With r²SCAN, we obtain for polar orthorhombic ZrO2 (space group Pca2₁) ((001) film at -3% biaxial strain, single domain, axis 1 the long one and 3 along the polarization as counted from fluorite) (remark: not checked against measurements) a stiffness matrix element C44 of 92 GPa, a stiffness matrix element C55 of 104 GPa and a stiffness matrix element C66 of 153 GPa. With GGA-PBEsol, we obtain for wurtzite AlN with Ca on 16.7% of the cation sites and Ge on 16.7% of the cation sites (stress-free, one quasi-random Al32Ca8Ge8N48 cell) (remark: not checked against measurements) an a-axis lattice constant of 3.220 angstrom and a lattice constant c of 5.142 angstrom. With HSE06 on r²SCAN+rVV10 geometries, we obtain for 2D SnTe (monolayer, SnS prototype) (at +1% biaxial strain, relaxed from a polar start) (remark: not checked against measurements) a valence band maximum relative to the vacuum above (at 0.80 of the way from Γ to X) of -4.459 eV and a conduction band minimum relative to the vacuum above (at 0.82 of the way from Γ to X) of -3.268 eV. Calculations on the reaction SiHCl3(g) + H* → SiHCl2* + HCl(g) (exchange with a surface group; the two bonds swap partners) at a surface Ge atom on H/Ge(110) (1.36 nm² cell) with transition-state theory on HSE06-D3(BJ)//r²SCAN+rVV10 (remark: not checked against measurements) yield a decadic logarithm of the rate per available site in 1/s, from the gas phase over the barrier, at 1 Torr and 300 °C of -14.0, a decadic logarithm of the rate per available site in 1/s, from the gas phase over the barrier, at 1 Torr and 400 °C of -11.6, a decadic logarithm of the rate per available site in 1/s, from the gas phase over the barrier, at 1 Torr and 500 °C of -9.8, a base-10 logarithm of the rate constant (s⁻¹) at 300 °C, with the adsorbed state as the initial state of -6.0, a base-10 logarithm of the rate constant (s⁻¹) at 400 °C, with the adsorbed state as the initial state of -3.2 and a base-10 logarithm of the rate constant (s⁻¹) at 500 °C, with the adsorbed state as the initial state of -1.1. Calculations on a free-standing (001) film of 6 cation layers cut from polar orthorhombic (Pca21) HfO2 (polar axis c, 1×2 cell, with 2 × (OH⁻ added on the positive face and H⁺ added on the negative face), doped with 1 Si for Hf per 52 Å² cell, dopants in the outermost cation layer at the polarization's positive face) with r²SCAN on r²SCAN+rVV10 geometries (remark: the same calculation in r2SCAN+rVV10 missed its lab check) yield a segregation energy relative to the film center (negative = favorable) of -1.305 eV per Si. Calculations on an O atom (neighbours Ga at 1.93 Å (which has 4 O), Zn at 2.01 Å (4 O), Zn at 2.08 Å (4 O), In at 2.18 Å (5 O); 2.56 Å from the defect) at an O vacancy holding two H (charge 0; as two H on metals; the missing O was bonded to 3 In and 1 Ga; nearest metals Ga at 1.9 Å, In at 2.3 Å, In at 2.4 Å, In at 2.8 Å and In at 3.6 Å) in amorphous InGaZnO4 with a low mass density of 5.53 g cm⁻³ with LAK ΔSCF on r²SCAN geometries (remark: not checked against measurements; a learned potential made the glass; includes a lasting rearrangement of the glass) yield an O 1s core-level binding energy shift relative to the O average in the defect-free film of -0.37 eV. With r²SCAN, we obtain for interfacial H in the Rh(111)/Ti-TiN(111) coincidence interface (Ti-terminated TiN) (one solute atom per 1.00 nm², matched at 16:13 surface cells, rotated by 13.9°, TiN strained by -0.4% and -0.4%) (remark: this method missed its lab check; an idealized interface, with no sites tried inside the TiN; the conductor would break within itself first) a Rice-Wang ΔW_sep per solute, solute retained on the cleaved Rh surface (< 0 embrittling) of -0.55 eV and a solute-induced change in work of separation, with the solute on the Rh side after fracture of -0.09 J/m2. Calculations on the O atom (of those within 4 Å) whose 1s level changes most at an O vacancy (charge +2) in amorphous indium gallium zinc oxide with an atomic ratio of In:Ga:Zn = 1:3:6 with r²SCAN (remark: such values missed their lab check; a learned potential made the glass; some sites aren't minima in HSE06; some sites include a lasting rearrangement of the glass) yield a size of the quadrupole coupling C_Q of ¹⁷O (mean over the 4 sites where it's bonded to 1 In, 1 Ga and 2 Zn) of 2.74 MHz. Calculations on the C_i defect in beta-Ga2O3 [C2/m, monoclinic] (net spin 1 μB at charge +1 and 0 μB at charge 0, in a metastable form at charge +1) with r²SCAN (remark: one charge is never the lowest (negative U)) yield a mass-weighted lattice relaxation ΔQ between the +1 and 0 charge states of 2.22 amu^½ Å and a max. atomic displacement, +1/0 of 0.17 angstrom. With PBE0-D3(BJ)//ωB97X-D3(BJ), we obtain for the gas-phase dissociative ionization e⁻ + In(EtCp)Me2 → In(EtCp)Me + CH3⁺ + 2 e⁻ (remark: not checked against measurements) a thermochemical onset at 0 K of 12.44 eV. Calculations on the gas-phase dissociative ionization e⁻ + SiHFBrI → SiHFI⁺ + Br + 2 e⁻ with ωB97M-V//ωB97X-D3(BJ) (remark: not checked against measurements) yield a thermochemical onset at 0 K of 11.63 eV. With GGA-PBEsol, we obtain for polar o-phase Hf0.5Zr0.5O2 (Pca2_1) doped with Al on 6.25% of cation sites, with 1.56% of the O sites vacant for charge compensation and a further 1.56% vacant uncompensated (stress-free, one quasi-random Hf15Zr15Al2O62 cell, uniform polarization reversal through the tetragonal structure) (remark: not checked against measurements; the tetragonal structure is distorted) a ΔEsw (switching barrier) of 62.1 meV per formula unit, a ΔE(reversed − initial), same dopant site occupancy of 51.2 meV per formula unit and a ferroelectric polarization Ps along c, half of the total reversal 2P_s of 51.1 μC/cm2.